Within RPBE, a near-interface Si dangling bond with three C back-bonds at SiO₂/4H-SiC(11̄00) (0.3 Å into the 4H-SiC from interface 2, total charge 0, reaction: Si• + H2 → Si-H + H) (remark: one path at one site in one model; the end was held apart, and is no minimum; the same calculation in HSE06 missed its lab check) is found to have an EFS relative to neutral DB + H₂(g) of 1.33 eV.
Within HISS, a Si dangling bond (backed by three N) near the interface of Si3N4 on the polar faces of Al0.25Ga0.75N (1.0 Å into the amorphous Si3N4 from interface 2, the N face, (000-1), of Al0.25Ga0.75N against Si3N4, total charge 0, reaction: Si• + H2 → Si-H + H) (remark: one path at one site in one model; the products have a lower arrangement; not checked against measurements) is found to have an EFS relative to neutral DB + H₂(g) of 0.54 eV.
Within r²SCAN+rVV10, an N dangling bond (backed by three Ga) near the interface of Si3N4 on GaN(1-100) (1.0 Å into the GaN from interface 2, total charge 0, reaction: N• + H2 → N-H + H) (remark: one path at one site in one model; not checked against measurements) is found to have an EFS relative to neutral DB + H₂(g) of -0.13 eV and a ΔE of reaction, isolated reactants to isolated products of 0.03 eV.